Simulation summary

An O atom (bonded to 2 In and 2 Zn; 3.56 Å from the defect) at interstitial H (charge -1; as a hydroxyl; nearest metals Ga at 2.5 Å, In at 2.6 Å, In at 2.8 Å, In at 2.8 Å and In at 3.1 Å) in amorphous InGaZnO$_{4}$ with a low mass density of 5.24 g cm⁻³ was studied in HSE06 on r²SCAN geometries (remark: such values missed their lab check; a learned potential made the glass; metals trap two of the electrons, and in HSE06 such forms are almost never as stable as charge +1), where its ¹⁷O quadrupolar coupling constant C_Q equals 1.82 MHz.